Calculated properties

With r2SCAN meta-GGA, we obtain for the Rh-Pt-Al compound Rh8Pt2Al (space group C2/m) a field gradient Vzz (Pt) of -1.90 ×10²¹ V/m² and a field gradient's asymmetry (Pt) of 0.39. With r2SCAN with HSE06 band edges, we obtain for F at the O position in tungsten trioxide (space group Pbcn) (8d site (0.22, 0.49, 0.01), growth conditions most favorable to the defect) (remark: further charges may be stable; Its formation energy is below zero at every Fermi level, so either the crystal takes up this defect in bulk, or a competing phase that would limit it isn't listed) a formation energy with Fermi level at valence band top (charge 0) of -0.10 eV. Calculations on an a-Ca0.8Al0.2O1.1/SiGe gate stack with r2SCAN meta-GGA (remark: a learned potential made the glass; this method failed its lab check) yield an insulator density of 2.882 g/cm³ and an insulator's optical permittivity of 3.099. Calculations on ordered GeTe0.5Se0.5 (space group Pm) with r2SCAN+rVV10 yield a rms displacement at 298 K (Se, a) of 0.127 Å, a rms displacement at 298 K (Se, b) of 0.115 Å and a rms displacement at 298 K (Se, c) of 0.117 Å. With r2SCAN meta-GGA, we obtain for the Mg-Au-Bi compound Mg4AuBi (space group P4/mmm) a field gradient Vzz (Au) of -15.5 ×10²¹ V/m² and a field gradient's asymmetry (Au) of 0.00. With r2SCAN+rVV10, we obtain for SiO2(100) (I-42d) on a CdSnAs2(110) (I-42d) substrate a work of separation of 0.59 J/m² and an interface dipole of 0.80 eV. With r2SCAN shifted to the HSE06 gap, we obtain for MgRhAsO6 (space group P-31c) a calculated onset above band gap of 0.34 eV, an onset of direct absorption at 10 per μm of 1.12 eV, a direct absorption at 589 nm of 22 per μm and an efficiency of an ideal solar cell 0.5 μm thick by direct absorption of 18.5 %. With r2SCAN+rVV10, we obtain for Pd2Ge(10-10) (P-62m) on a ZnO(10-10) (P63mc) substrate (remark: this method failed a lab check: work of separation) a work of separation of 1.43 J/m². With r2SCAN meta-GGA, we obtain for the Sr-Zn compound SrZn (space group Cmcm) a cohesive energy of 1.84 eV/atom, a states at Fermi level of 0.56 per eV per atom and an unenhanced Sommerfeld coefficient of 2.62 mJ/(mol K²). Calculations on the Pd-Pt-Sn compound PdPt2Sn4 (space group C2/m) with r2SCAN meta-GGA yield a field gradient Vzz (Pt) of -16.5 ×10²¹ V/m² and a field gradient's asymmetry (Pt) of 0.28. Calculations on hafnium gold silicide (Hf4AuSi4) (space group C2/m) with r2SCAN meta-GGA yield a field gradient Vzz (Au) of -10.2 ×10²¹ V/m², a field gradient's asymmetry (Au) of 0.88, a quadrupole coupling size (Au) of 135 MHz and a highest NQR line (Au) of 75.7 MHz. Calculations on the 197Au Mössbauer effect in hafnium gold antimonide (Hf4AuSb) (space group C2/m) with r2SCAN meta-GGA yield a quadrupole splitting (Au) of -2.95 mm/s, a field gradient Vzz (Au) of -24.5 ×10²¹ V/m² and a field gradient's asymmetry (Au) of 0.93. With r2SCAN shifted to the HSE06 gap, we obtain for SrZnF5 (space group C2/c) a refractive index at 589 nm of 2.15. Calculations on chromium manganese iron germanide (CrMnFeGe) (space group I-4m2) with r2SCAN meta-GGA yield a quadrupole coupling size (Ge) of 20.9 MHz and a highest NQR line (Ge) of 3.49 MHz. With r2SCAN+rVV10, we obtain for sodium silver osmium chloride (Na2AgOsCl8) (space group P2/m) a field gradient Vzz (Ag) of -7.29 ×10²¹ V/m² and a field gradient's asymmetry (Ag) of 0.18. Calculations on Zn at the Mg position in rutile magnesium fluoride (under the most favorable growth conditions for the defect) with r2SCAN with HSE06 band edges yield a formation energy with Fermi level at valence band top (charge 0) of 0.02 eV. With r2SCAN meta-GGA, we obtain for lanthanum palladium gold germanide (La2Pd4AuGe3) (space group P-4m2) a field gradient Vzz (Au) of 14.9 ×10²¹ V/m² and a field gradient's asymmetry (Au) of 0.00. With r2SCAN meta-GGA, we obtain for GeSi2O6 (space group C2/c) (at a temperature of 300 K) a lattice thermal conductivity within one 100 nm grain (a) of 5.8 W/(m K), a lattice thermal conductivity within one 100 nm grain (b) of 3.3 W/(m K) and a lattice thermal conductivity within one 100 nm grain (c) of 5.5 W/(m K). With r2SCAN+rVV10, we obtain for a neutral vacant Al site in ordered In0.75Al0.25As (space group P-43m) (in the aluminum-rich limit) (remark: ends as As on Al's site beside a vacancy of As) a formation energy of 3.88 eV. Calculations on cerium iridium bromide (Ce6IrBr10) (space group P-1) with r2SCAN+U yield a field gradient Vzz (Ir) of 64.3 ×10²¹ V/m², a field gradient's asymmetry (Ir) of 0.07, a quadrupole coupling size (Ir) of 1269 MHz and a highest NQR line (Ir) of 635 MHz. Calculations on the Au-Hf-Ga compound Au2HfGa (space group I4/mmm) with r2SCAN meta-GGA yield a quadrupole coupling size (Hf) of 363 MHz and a highest NQR line (Hf) of 77.7 MHz. With r2SCAN meta-GGA, we obtain for the Sc-Ir-Bi compound Sc4IrBi2 (space group I4/mcm) a field gradient Vzz (Ir) of -21.0 ×10²¹ V/m² and a field gradient's asymmetry (Ir) of 0.00. With r2SCAN meta-GGA, we obtain for the La-Y-Ni compound LaY2Ni (space group Pnma) a field gradient Vzz (La) of 10.2 ×10²¹ V/m², a field gradient's asymmetry (La) of 0.14, a quadrupole coupling size (La) of 50.8 MHz, a highest NQR line (La) of 10.9 MHz, a field gradient Vzz (Y) of 4.06 ×10²¹ V/m² and a field gradient's asymmetry (Y) of 0.74. Calculations on antisite Mg on the Ge sublattice in olivine magnesium orthogermanate (under the most favorable growth conditions for the defect) with r2SCAN with HSE06 band edges (remark: further charges may be stable) yield a formation energy with Fermi level at valence band top (charge -1) of 6.29 eV and a formation energy with Fermi level at valence band top (charge -2) of 9.49 eV. With r2SCAN+rVV10 with HSE06 band edges, we obtain for monolayer BiOBr on W(100) (remark: this method failed a lab check: a barrier's change between two contacts, against spectra) an electron barrier of -0.817 eV. Calculations on Fe3Si (space group P63/mmc) with r2SCAN with spin–orbit coupling yield an orbital moments (spins along c, Fe) of 0.053 μB, an orbital moments (spins along c, Si) of -0.003 μB, an orbital moments (spins along a, Fe) of 0.054 μB and an orbital moments (spins along a, Si) of -0.002 μB. Calculations on holes in the valence band of strontium magnesium palladium oxide (Sr3MgPdO6) (space group R-3c) with HSE06 with spin–orbit coupling yield a Seebeck coefficient at 900 K (doping 1e+18 per cm³) of 823 μV/K, a Seebeck coefficient at 900 K (doping 1e+19 per cm³) of 624 μV/K, a Seebeck coefficient at 900 K (doping 1e+20 per cm³) of 426 μV/K and a Seebeck coefficient at 900 K (doping 1e+21 per cm³) of 230 μV/K. With HSE06 hybrid DFT, we obtain for interstitial Co in non-crystalline Ta28.57O71.43 (remark: this method missed its lab check; a learned potential made the glass) a standard deviation over sites of the vertical level above valence band (charge +3 to +2) of 0.18 eV and a standard deviation over sites of the vertical level above valence band (charge +1 to +2) of 0.30 eV. Calculations on holes in Na2S·5H2O (space group Cmcm) with HSE06 with spin–orbit coupling (remark: The holes are so heavy that they may hop rather than move in bands, which the calculation assumes) yield a highest power factor over relaxation time (300 K) of 16 ×10¹⁰ W/(m K² s), a highest power factor over relaxation time (600 K) of 18 ×10¹⁰ W/(m K² s) and a highest power factor over relaxation time (900 K) of 17 ×10¹⁰ W/(m K² s). With r2SCAN with HSE06 band edges, we obtain for WSi2 on Cd2SeTe(001) (remark: this method failed a lab check: a barrier's change between two contacts on one III–V crystal; this method failed a lab check: a barrier's change between two nitrides or other such compounds on Si or Ge) an electron barrier of 0.08 eV. With r2SCAN meta-GGA, we obtain for vanadium aluminum nitride (V2AlN) (space group P63/mmc) an energy above hull of 40 meV/atom. With r2SCAN meta-GGA, we obtain for the 193Ir Mössbauer effect in sodium thallium iridium oxide (Na3Tl3IrO8) (space group R-3m) a quadrupole splitting (Ir) of 2.75 mm/s, a field gradient Vzz (Ir) of 17.8 ×10²¹ V/m² and a field gradient's asymmetry (Ir) of 0.00.